DFT results

HSE06 (relaxed in HSE06) + transition-state theory with r2SCAN prefactors gives missing oxygen atom in the amorphous InGaZnO₄ network (N = 168 atoms, sample 2) (remark: a learned potential made the glass; not checked against measurements) a lg(D / cm² s⁻¹) at 100 °C, Fermi level at E_C, with trapping at charge 0 of -17.9, a lg(D / cm² s⁻¹) at 200 °C, Fermi level at E_C, with trapping at charge 0 of -14.5, a lg(D / cm² s⁻¹) at 300 °C, Fermi level at E_C, with trapping at charge 0 of -12.3 and a lg(D / cm² s⁻¹) at 400 °C, Fermi level at E_C, with trapping at charge 0 of -10.7.
DD-PBE0 + transition-state theory with r2SCAN prefactors gives interstitial H in amorphous Ga-Zn-O with an Ga/Zn atomic ratio of 2/1 (N = 168 atoms, sample 3) (remark: a learned potential made the glass; the activation energy is too high, to judge by measurements) a lg(D / cm² s⁻¹) at 100 °C, Fermi level at E_C, with trapping at charge -1 of -28.1, a lg(D / cm² s⁻¹) at 200 °C, Fermi level at E_C, with trapping at charge -1 of -22.3, a lg(D / cm² s⁻¹) at 300 °C, Fermi level at E_C, with trapping at charge -1 of -18.5 and a lg(D / cm² s⁻¹) at 400 °C, Fermi level at E_C, with trapping at charge -1 of -15.8.